r2SCAN predicts that Sc2Mg2Ag2AuZn (P-4m2) has a real relative permittivity (n² − k²) at 633 nm of -5.5 and an absorptive part ε2 of the complex permittivity for 633 nm light of 8.3.

r2SCAN predicts that TiPtAl (P-62c) has a real relative permittivity (n² − k²) at 633 nm of -1.0 and an absorptive part ε2 of the complex permittivity for 633 nm light of 28.

r2SCAN predicts that RhZn7 (Fm-3m) has a real relative permittivity (n² − k²) at 633 nm of -4.4 and an absorptive part ε2 of the complex permittivity for 633 nm light of 24.

r2SCAN gives La2Ag3Al5 (Ibam) a real relative permittivity (n² − k²) at 633 nm of 1.2 and an absorptive part ε2 of the complex permittivity for 633 nm light of 18.